First-principles data

When Ti3NiIr2Zn2Al (No. 38) is calculated with r²SCAN, the d_NN(Ni–Al) is 2.39 angstrom, the d_NN(Ni–Zn) is 2.44 angstrom, the d_NN(Ir–Al) is 2.61 angstrom and the d_NN(Ti–Ir) is 2.66 angstrom.
We ran r²SCAN on BiNpPuO2 (No. 63) and found that its d_NN(Np–O) is 2.33 angstrom, its d_NN(Pu–O) is 2.33 angstrom and its d_NN(Bi–Pu) is 3.51 angstrom.
We ran r²SCAN on CaBeB2O5 (No. 14) and found that its d_NN(B–O) is 1.35 angstrom, its d_NN(Be–O) is 1.60 angstrom and its d_NN(Ca–O) is 2.31 angstrom.
When Y2Mo2Ge2C (No. 12) is calculated with r²SCAN, the d_NN(Mo–C) is 2.00 angstrom, the d_NN(Mo–Ge) is 2.57 angstrom and the d_NN(Y–C) is 2.61 angstrom.
When Hf2Ti3Zn3 (No. 47) is calculated with r²SCAN, the d_NN(Ti–Zn) is 2.82 angstrom, the d_NN(Hf–Zn) is 2.86 angstrom and the d_NN(Hf–Ti) is 2.91 angstrom.
We ran r²SCAN on SnF3 (No. 132) and found that its d_NN(Sn–F) is 1.98 angstrom.
When In5S4 (No. 205) is calculated with r2SCAN+rVV10, the d_NN(In–S) is 2.48 angstrom and the smallest indium–indium separation d_min is 2.76 angstrom.
We ran r2SCAN+rVV10 on C8H12CuN6O6 (No. 2) and found that its d_NN(O–H) is 0.97 angstrom, its d_NN(N–H) is 1.02 angstrom, its d_NN(C–H) is 1.08 angstrom, its d_NN(C–N) is 1.16 angstrom, its d_NN(O–N) is 1.26 angstrom and its d_NN(C–O) is 1.32 angstrom.
We ran r2SCAN+rVV10 on Cs2Ba3I8 (No. 12) and found that its d_NN(Ba–I) is 3.40 angstrom and its d_NN(Cs–I) is 3.78 angstrom.
We ran r²SCAN on KNaYF5 (C2/c) and found that its d_NN(Y–F) is 2.15 angstrom, its d_NN(Na–F) is 2.16 angstrom and its d_NN(K–F) is 2.69 angstrom.
When NpO(PO4) (No. 62) is calculated with r²SCAN, the d_NN(P–O) is 1.53 angstrom and the d_NN(Np–O) is 2.04 angstrom.
We ran r2SCAN+rVV10 on RbZnSbTe3 (Cmcm) and found that its d_NN(Zn–Te) is 2.64 angstrom, its d_NN(Sb–Te) is 3.03 angstrom and its d_NN(Rb–Te) is 3.68 angstrom.
We ran r2SCAN+U on Tl4V3F10 (I4/mmm) and found that its d_NN(V–F) is 2.06 angstrom and its d_NN(Tl–F) is 2.80 angstrom.
When La6CoGa2 (No. 189) is calculated with r²SCAN, the d_NN(La–Co) is 2.81 angstrom and the d_NN(La–Ga) is 3.27 angstrom.
When NaCaNpCl6 (No. 163) is calculated with r2SCAN+U, the d_NN(Ca–Cl) is 2.74 angstrom, the d_NN(Np–Cl) is 2.76 angstrom and the d_NN(Na–Cl) is 2.88 angstrom.
When V4Si2CN (No. 164) is calculated with r²SCAN, the d_NN(V–N) is 2.01 angstrom, the d_NN(V–C) is 2.03 angstrom and the d_NN(V–Si) is 2.53 angstrom.
When LiSrY2(BO3)3 (No. 150) is calculated with r²SCAN, the d_NN(B–O) is 1.36 angstrom, the d_NN(Li–O) is 1.92 angstrom, the d_NN(Y–O) is 2.25 angstrom and the d_NN(Sr–O) is 2.62 angstrom.
We ran r2SCAN+U on Cu(BF4)F (No. 85) and found that its d_NN(B–F) is 1.40 angstrom and its d_NN(Cu–F) is 1.87 angstrom.
We ran r2SCAN+rVV10 on LiUPuS4 (No. 74) and found that its d_NN(Li–S) is 2.57 angstrom, its d_NN(U–S) is 2.70 angstrom and its d_NN(Pu–S) is 2.78 angstrom.
When Rh2Cu3Zn3 (No. 47) is calculated with r²SCAN, the smallest copper–copper separation d_min is 2.55 angstrom, the d_NN(Rh–Zn) is 2.56 angstrom and the d_NN(Cu–Zn) is 2.58 angstrom.
When ε-TiH2 (No. 139) is calculated with r²SCAN, the d_NN(Ti–H) is 1.91 angstrom.
We ran r²SCAN on Mg6Cu2Zn (No. 71) and found that its smallest copper–copper separation d_min is 2.39 angstrom, its d_NN(Mg–Cu) is 2.60 angstrom, its d_NN(Cu–Zn) is 2.69 angstrom and its d_NN(Mg–Zn) is 2.85 angstrom.
When PdPtBi (C2/m) is calculated with r²SCAN, the smallest palladium–palladium separation d_min is 2.77 angstrom and the d_NN(Pt–Bi) is 2.80 angstrom.
When Sc2TiCo2 (No. 71) is calculated with r²SCAN, the smallest cobalt–cobalt separation d_min is 2.29 angstrom, the d_NN(Ti–Co) is 2.39 angstrom and the d_NN(Sc–Co) is 2.77 angstrom.